{"formula": "β-ZrF4(100) with one added ZrF4 unit", "case": "reaction Zr* + 4 F* + 2 Ga(NMe2)3(g) → ZrF2(NMe2)2(g) + 2 GaF(NMe2)2(g) at the added Zr atom (originally bonded to 6 F), 1.54 nm² cell", "xc": "HSE06-D3(BJ)//r2SCAN+rVV10", "remark": "r2SCAN+rVV10 missed its lab check on which materials etch", "net reaction energy per atom removed [eV]": 2.45}
{"formula": "SnF4(001)", "case": "reaction Sn* + 4 F* + 4 Sn(acac)2(g) → Sn vacancy + Sn(acac)4(g) + 4 SnF(acac)(g) at a top Sn atom (originally bonded to 6 F), 1.65 nm² cell", "xc": "RPBE//r2SCAN+rVV10", "remark": "r2SCAN+rVV10 missed its lab check on which materials etch", "net reaction energy per atom removed [eV]": 1.35}
{"formula": "amorphous HfO2 with 6.7 F per nm²", "case": "reaction Hf* + 4 F* + SiCl4(g) → Hf vacancy + HfF3Cl(g) + SiFCl3(g) at a top Hf atom (originally bonded to 5 F and 1 O), 1.19 nm² cell", "xc": "ωB97M-V//r2SCAN+rVV10", "remark": "r2SCAN+rVV10 missed its lab check on which materials etch; one patch of a glass that a learned potential made; the surface is metastable, as it has a lower form", "net reaction energy per atom removed [eV]": 4.14}
{"formula": "LaF₃ bulk phase", "sg": "P-3c1", "case": "etch reaction LaF3(s) + en(g) → LaF3(en)(g) (en = ethylenediamine)", "xc": "r2SCAN+rVV10", "net reaction energy per atom removed [eV]": 2.99}
{"formula": "GaF₃(011̄2) slab at its fivefold-coordinated site", "case": "reaction Ga* + 3 F* + 2 Al(CH3)3(g) → Ga vacancy + GaF(CH3)2(g) + 2 AlF(CH3)2(g) at a top Ga atom (originally bonded to 5 F), in-plane supercell area: 2.01 nm2", "xc": "ωB97M-V//r2SCAN+rVV10", "remark": "r2SCAN+rVV10 missed its lab check on which materials etch", "net reaction energy per atom removed [eV]": 1.80}
{"formula": "fluorinated α-Al2O3(0001), with 15.3 F per nm²", "case": "reaction Al* + 3 F* + 2 THF(g) → Al vacancy + AlF3(THF)2(g) at a top Al atom (originally bonded to 3 O and 3 F), 1.37 nm² cell", "xc": "ωB97M-V//r2SCAN+rVV10", "remark": "not checked against measurements", "net reaction energy per atom removed [eV]": 2.13}
{"formula": "BaF2(111)", "case": "reaction Ba* + 2 F* + SiI4(g) → Ba vacancy + BaFI(g) + SiFI3(g) at a top Ba atom (originally bonded to 7 F), 1.48 nm² cell", "xc": "HSE06-D3(BJ)//r2SCAN+rVV10", "remark": "r2SCAN+rVV10 missed its lab check on which materials etch", "net reaction energy per atom removed [eV]": 4.96}
{"formula": "(100) HfF₄ with one additional HfF₄ unit", "case": "reaction Hf* + 4 F* + SiH4(g) → HfHF3(g) + SiH3F(g) at the added Hf atom (originally bonded to 6 F), in-plane supercell area: 1.52 nm2", "xc": "HSE06-D3(BJ)//r2SCAN+rVV10", "remark": "r2SCAN+rVV10 missed its lab check on which materials etch", "net reaction energy per atom removed [eV]": 2.65}
{"formula": "fluorine-terminated bixbyite-type In₂O₃(111) with a F surface density of 3.4 nm⁻²", "case": "reaction In* + 3 F* + 3 Al(CH3)3(g) → In vacancy + In(CH3)3(g) + 3 AlF(CH3)2(g) at a top In atom (originally bonded to 3 O and 3 F), in-plane supercell area: 1.78 nm2", "xc": "r2SCAN+rVV10", "remark": "this method missed its lab check on which materials etch", "net reaction energy per atom removed [eV]": 2.88}
{"formula": "YF3(010)", "case": "reaction Y* + 3 F* + 2 Ga(NMe2)3(g) → Y vacancy + YF(NMe2)2(g) + 2 GaF(NMe2)2(g) at a top Y atom (originally bonded to 8 F), 1.66 nm² cell", "xc": "rev-vdW-DF2//r2SCAN+rVV10", "remark": "r2SCAN+rVV10 missed its lab check on which materials etch", "net reaction energy per atom removed [eV]": 6.97}
{"formula": "Ga₂O₃ bulk phase", "sg": "C2/m", "case": "etch reaction 1/2 Ga2O3(s) + 3 HCl(g) + 2 NH3(g) → GaCl3(NH3)2(g) + 1.5 H2O(g)", "xc": "ωB97M-V//r2SCAN+rVV10", "remark": "only r2SCAN+rVV10 has a lab check's verdict", "net reaction energy per atom removed [eV]": -2.06}
{"formula": "ZrF₄ bulk phase", "sg": "C2/c", "case": "etch reaction ZrF4(s) + 2 C2H6(g) → ZrF2(C2H5)2(g) + 2 HF(g)", "xc": "RPBE//r2SCAN+rVV10", "remark": "only r2SCAN+rVV10 has a lab check's verdict", "net reaction energy per atom removed [eV]": 5.47}
{"formula": "bulk MgCl2", "sg": "R-3m", "case": "etch reaction MgCl2(s) + 2 H2(g) → MgH2(g) + 2 HCl(g)", "xc": "r2SCAN+rVV10", "net reaction energy per atom removed [eV]": 6.61}
{"formula": "(101̄0) surface of fluorinated wurtzite-type ZnO, 11.9 F atoms/nm²", "case": "reaction Zn* + 2 F* + 2 Hacac(g) → Zn vacancy + Zn(acac)2(g) + 2 HF(g) at a top Zn atom (originally bonded to 4 F and 1 O), in-plane supercell area: 1.34 nm2", "xc": "HSE06-D3(BJ)//r2SCAN+rVV10", "remark": "r2SCAN+rVV10 missed its lab check on which materials etch; the surface is metastable, as it has a lower form", "net reaction energy per atom removed [eV]": 1.49}
{"formula": "AlF₃ in the amorphous phase", "case": "reaction Al* + 3 F* + 3 HCOOH(g) → Al vacancy + Al(HCOO)3(g) + 3 HF(g) at a top Al atom (originally bonded to 5 F), in-plane supercell area: 1.39 nm2", "xc": "ωB97M-V//r2SCAN+rVV10", "remark": "r2SCAN+rVV10 missed its lab check on which materials etch; one site of one small amorphous model", "net reaction energy per atom removed [eV]": 4.01}
{"formula": "(101̄0) facet of LaCl₃", "case": "reaction La* + 3 Cl* + CH4(g) → La vacancy + LaCl2(CH3)(g) + HCl(g) at a top La atom (originally bonded to 8 Cl), in-plane supercell area: 1.96 nm2", "xc": "r2SCAN+rVV10", "remark": "this method missed its lab check on which materials etch", "net reaction energy per atom removed [eV]": 7.69}
{"formula": "ZrO₂(1̄11) (monoclinic phase, bare surface)", "case": "reaction Zr* + 4 Hhfac(g) → Zr vacancy holding 4 H + Zr(hfac)4(g) at a top Zr atom (originally bonded to 6 O), in-plane supercell area: 1.33 nm2", "xc": "rev-vdW-DF2//r2SCAN+rVV10", "remark": "r2SCAN+rVV10 missed its lab check on which materials etch", "net reaction energy per atom removed [eV]": -2.63}
{"formula": "bulk-phase Ru", "sg": "P63/mmc", "case": "etch reaction Ru(s) + 2 HCl(g) + 3 CO(g) → RuCl2(CO)3(g) + H2(g)", "xc": "r2SCAN+rVV10", "net reaction energy per atom removed [eV]": -2.43}
{"formula": "InF₃ bulk phase", "sg": "R-3c", "case": "etch reaction InF3(s) + C2H6(g) → InF2(C2H5)(g) + HF(g)", "xc": "RPBE//r2SCAN+rVV10", "remark": "only r2SCAN+rVV10 has a lab check's verdict", "net reaction energy per atom removed [eV]": 2.39}
{"formula": "NiCl₂ bulk phase", "sg": "R-3m", "case": "etch reaction NiCl2(s) + 2 THF(g) → NiCl2(THF)2(g)", "xc": "r2SCAN+rVV10", "net reaction energy per atom removed [eV]": 0.59}
{"formula": "AlOF in the amorphous phase", "case": "reaction Al* + 3 F* + TMEDA(g) → Al vacancy + AlF3(TMEDA)(g) (TMEDA = tetramethylethylenediamine) at a top Al atom (originally bonded to 4 F and 2 O), surface: rebuilt, cell area: 1.39 nm²", "xc": "RPBE//r2SCAN+rVV10", "remark": "not checked against measurements; one site of one small amorphous model", "net reaction energy per atom removed [eV]": 1.72}
{"formula": "CaO bulk phase", "sg": "Fm-3m", "case": "etch reaction CaO(s) + 2 H(Me2amd)(g) → Ca(Me2amd)2(g) + H2O(g) (Me2amd = N,N'-dimethylacetamidinate)", "xc": "rev-vdW-DF2//r2SCAN+rVV10", "remark": "only r2SCAN+rVV10 has a lab check's verdict", "net reaction energy per atom removed [eV]": 1.93}
{"formula": "α-PdCl2(110)", "case": "reaction Pd* + 2 Cl* + PMe3(g) → Pd vacancy + PdCl2(PMe3)(g) at a top Pd atom (originally bonded to 4 Cl), 1.55 nm² cell", "xc": "RPBE//r2SCAN+rVV10", "remark": "not checked against measurements", "net reaction energy per atom removed [eV]": -0.23}
{"formula": "bare Cu2O(111)", "case": "reaction Cu* + Hhfac(g) → Cu vacancy holding 1 H + Cu(hfac)(g) at a top Cu atom (originally bonded to 1 O), 1.24 nm² cell", "xc": "r2SCAN+rVV10", "remark": "this method missed its lab check on which materials etch; its electronic state is in doubt", "net reaction energy per atom removed [eV]": 1.52}